Relaxed structures from a DFT study of the step Si-H* + Hf(OMe)4 → Si-Hf(OMe)3* + MeOH on Si(100)-(2×1), with one H on each dimer atom

They can include metastable forms, forms that only their symmetry keeps from distorting, and reference structures, such as a clean host or a free molecule. Many lattices were held, and may come from another functional. Learned potentials proposed many of the starting structures, and made any amorphous part.

A slab (3 C, 32 H, 1 Hf, 3 O and 56 Si atoms), relaxed in r2SCAN+rVV10 with the first 32 atoms held:
95
Lattice="10.8715 0 0 0 10.8715 0 0 0 24" pbc="T T F"
H 0.806 0.806 4.756
H 6.239 0.804 4.75
H 1.912 1.912 4.756
H 7.35 1.914 4.75
H 3.524 3.524 4.756
H 8.957 3.522 4.75
H 4.63 4.63 4.756
H 10.068 4.632 4.75
H 0.804 6.239 4.75
H 6.242 6.242 4.756
H 7.348 7.348 4.756
H 1.914 7.35 4.75
H 3.522 8.957 4.75
H 8.959 8.959 4.756
H 4.632 10.068 4.75
H 10.066 10.066 4.756
Si 0 0 5.678
Si 5.436 0 5.678
Si 2.718 2.718 5.678
Si 8.154 2.718 5.678
Si 0 5.436 5.678
Si 5.436 5.436 5.678
Si 2.718 8.154 5.678
Si 8.154 8.154 5.678
Si 4.077 1.359 7.037
Si 9.513 1.359 7.037
Si 1.359 4.077 7.037
Si 6.795 4.077 7.037
Si 4.077 6.795 7.037
Si 9.513 6.795 7.037
Si 1.359 9.513 7.037
Si 6.795 9.513 7.037
Si 8.13 0.025 8.392
Si 5.459 2.695 8.392
Si 10.847 2.742 8.391
Si 8.178 5.411 8.393
Si 2.694 5.461 8.392
Si 0.022 8.132 8.392
Si 5.413 8.175 8.392
Si 2.744 10.848 8.39
Si 1.361 1.36 9.657
Si 4.077 4.079 9.664
Si 6.795 6.793 9.664
Si 9.512 9.515 9.664
Si 6.796 1.363 9.833
Si 9.511 4.075 9.835
Si 1.357 6.796 9.831
Si 4.078 9.512 9.831
Si 0.003 0.005 10.971
Si 2.711 2.724 10.972
Si 5.439 5.433 10.981
Si 8.146 8.161 10.976
Si 5.439 -0.001 11.229
Si 8.157 2.715 11.241
Si 10.866 5.439 11.231
Si 2.714 8.156 11.231
Si 9.585 1.261 12.468
Si 3.996 1.438 12.453
Si 1.429 4.001 12.471
Si 6.72 4.153 12.482
Si 4.152 6.72 12.464
Si 9.432 6.884 12.463
Si 6.885 9.451 12.474
Si 1.275 9.592 12.467
Si 2.212 0.511 13.674
Si 0.499 2.206 13.682
Si 4.917 3.221 13.679
Si 3.222 4.93 13.681
Si 7.641 5.962 13.681
Si 5.935 7.663 13.676
Si 10.335 8.69 13.675
Si 8.626 10.4 13.755
H 2.617 0.136 15.062
H 0.124 2.576 15.084
H 5.264 2.823 15.075
H 2.85 5.305 15.079
H 8.029 5.611 15.082
H 5.548 8.033 15.071
H 10.737 8.28 15.058
H 7.213 3.734 16.292
Hf 8.426 0.053 16.409
O 7.629 1.765 16.678
O 10.245 0.028 16.956
H 1.198 9.965 16.988
C 7.301 3.046 17.138
O 7.411 9.485 17.137
H 1.231 0.853 17.234
H 6.84 7.524 17.296
C 0.677 10.807 17.455
H 6.344 3.026 17.671
H 8.078 3.422 17.814
C 6.708 8.482 17.81
H 5.639 8.716 17.837
H 0.659 10.655 18.539
H 7.074 8.382 18.838

A slab (3 C, 32 H, 1 Hf, 3 O and 56 Si atoms), relaxed in rev-vdW-DF2 with the first 32 atoms held:
95
Lattice="10.8715 0 0 0 10.8715 0 0 0 24" pbc="T T F"
H 0.806 0.806 4.756
H 6.239 0.804 4.75
H 1.912 1.912 4.756
H 7.35 1.914 4.75
H 3.524 3.524 4.756
H 8.957 3.522 4.75
H 4.63 4.63 4.756
H 10.068 4.632 4.75
H 0.804 6.239 4.75
H 6.242 6.242 4.756
H 7.348 7.348 4.756
H 1.914 7.35 4.75
H 3.522 8.957 4.75
H 8.959 8.959 4.756
H 4.632 10.068 4.75
H 10.066 10.066 4.756
Si 0 0 5.678
Si 5.436 0 5.678
Si 2.718 2.718 5.678
Si 8.154 2.718 5.678
Si 0 5.436 5.678
Si 5.436 5.436 5.678
Si 2.718 8.154 5.678
Si 8.154 8.154 5.678
Si 4.077 1.359 7.037
Si 9.513 1.359 7.037
Si 1.359 4.077 7.037
Si 6.795 4.077 7.037
Si 4.077 6.795 7.037
Si 9.513 6.795 7.037
Si 1.359 9.513 7.037
Si 6.795 9.513 7.037
Si 8.131 0.025 8.404
Si 5.459 2.695 8.404
Si 10.847 2.742 8.403
Si 8.177 5.413 8.405
Si 2.694 5.461 8.403
Si 0.02 8.132 8.404
Si 5.413 8.175 8.404
Si 2.744 10.849 8.403
Si 1.36 1.36 9.682
Si 4.077 4.079 9.686
Si 6.796 6.796 9.689
Si 9.511 9.514 9.689
Si 1.356 6.796 9.85
Si 6.796 1.363 9.853
Si 9.51 4.074 9.854
Si 4.08 9.513 9.852
Si 0.002 0.004 11.008
Si 2.711 2.724 11.005
Si 5.439 5.433 11.013
Si 8.146 8.164 11.015
Si 5.443 -0.001 11.261
Si 8.158 2.714 11.271
Si 10.866 5.438 11.259
Si 2.714 8.157 11.255
Si 9.581 1.26 12.516
Si 3.999 1.437 12.494
Si 1.427 4.003 12.511
Si 6.721 4.152 12.523
Si 4.149 6.722 12.501
Si 9.435 6.88 12.506
Si 6.888 9.458 12.525
Si 1.279 9.589 12.508
Si 2.217 0.508 13.726
Si 0.497 2.209 13.735
Si 4.918 3.221 13.732
Si 3.218 4.936 13.732
Si 7.642 5.961 13.734
Si 5.929 7.667 13.726
Si 10.342 8.684 13.727
Si 8.628 10.404 13.827
H 2.629 0.126 15.124
H 0.119 2.589 15.146
H 5.27 2.817 15.137
H 2.839 5.321 15.14
H 8.033 5.602 15.146
H 5.524 8.037 15.129
H 10.757 8.262 15.117
H 7.298 3.732 16.36
Hf 8.425 0.021 16.497
O 7.613 1.735 16.769
O 10.253 0.006 17.043
H 1.205 9.914 17.104
C 7.334 3.039 17.217
O 7.414 9.419 17.186
H 1.255 0.817 17.352
H 6.884 7.434 17.363
C 0.681 10.77 17.565
H 6.357 3.067 17.731
H 8.117 3.386 17.915
C 6.716 8.404 17.861
H 5.632 8.615 17.86
H 0.645 10.617 18.658
H 7.063 8.328 18.907

A slab (3 C, 32 H, 1 Hf, 3 O and 56 Si atoms), relaxed in PBEsol with the first 32 atoms held:
95
Lattice="10.8715 0 0 0 10.8715 0 0 0 24" pbc="T T F"
H 0.806 0.806 4.756
H 6.239 0.804 4.75
H 1.912 1.912 4.756
H 7.35 1.914 4.75
H 3.524 3.524 4.756
H 8.957 3.522 4.75
H 4.63 4.63 4.756
H 10.068 4.632 4.75
H 0.804 6.239 4.75
H 6.242 6.242 4.756
H 7.348 7.348 4.756
H 1.914 7.35 4.75
H 3.522 8.957 4.75
H 8.959 8.959 4.756
H 4.632 10.068 4.75
H 10.066 10.066 4.756
Si 0 0 5.678
Si 5.436 0 5.678
Si 2.718 2.718 5.678
Si 8.154 2.718 5.678
Si 0 5.436 5.678
Si 5.436 5.436 5.678
Si 2.718 8.154 5.678
Si 8.154 8.154 5.678
Si 4.077 1.359 7.037
Si 9.513 1.359 7.037
Si 1.359 4.077 7.037
Si 6.795 4.077 7.037
Si 4.077 6.795 7.037
Si 9.513 6.795 7.037
Si 1.359 9.513 7.037
Si 6.795 9.513 7.037
Si 8.129 0.025 8.392
Si 5.461 2.692 8.391
Si 10.846 2.744 8.391
Si 8.179 5.411 8.393
Si 2.692 5.462 8.391
Si 0.023 8.13 8.391
Si 5.412 8.178 8.392
Si 2.746 10.846 8.392
Si 1.361 1.36 9.658
Si 4.076 4.077 9.66
Si 6.797 6.798 9.664
Si 9.511 9.512 9.663
Si 6.796 1.36 9.833
Si 9.511 4.073 9.835
Si 1.357 6.796 9.83
Si 4.081 9.513 9.834
Si 0 0.003 10.97
Si 2.713 2.722 10.974
Si 5.437 5.435 10.972
Si 8.148 8.162 10.984
Si 8.158 2.71 11.238
Si 10.867 5.438 11.227
Si 2.715 8.156 11.227
Si 5.445 10.868 11.234
Si 9.58 1.253 12.47
Si 3.999 1.434 12.455
Si 1.428 4.002 12.466
Si 6.718 4.151 12.466
Si 4.152 6.72 12.457
Si 9.436 6.878 12.464
Si 6.894 9.455 12.486
Si 1.275 9.589 12.46
Si 2.205 0.512 13.664
Si 0.5 2.202 13.667
Si 4.916 3.228 13.668
Si 3.225 4.929 13.671
Si 7.636 5.955 13.668
Si 5.94 7.655 13.667
Si 10.335 8.69 13.669
Si 8.636 10.398 13.779
H 2.59 0.139 15.074
H 0.131 2.566 15.086
H 5.278 2.846 15.08
H 2.856 5.304 15.084
H 8.006 5.587 15.085
H 5.558 8.011 15.082
H 10.751 8.277 15.062
H 7.288 3.698 16.318
Hf 8.47 0.009 16.449
O 7.688 1.721 16.727
O 10.279 10.831 17.024
H 1.246 9.908 17.125
C 7.324 2.993 17.17
O 7.429 9.457 17.166
H 1.257 0.817 17.327
H 6.771 7.514 17.323
H 6.322 2.971 17.641
C 0.695 10.765 17.557
H 8.054 3.378 17.908
C 6.705 8.483 17.853
H 5.637 8.764 17.925
H 0.656 10.639 18.656
H 7.103 8.348 18.877
